Calculations on vacancy-mediated migration of zinc in WC (P-6m2, hexagonal) (occupying the W lattice site, associated with a missing W atom) with PBEsol on r²SCAN geometries (remark: not checked against measurements) yield a binding energy of the solute–vacancy pair (positive values mean binding) of 0.59 eV.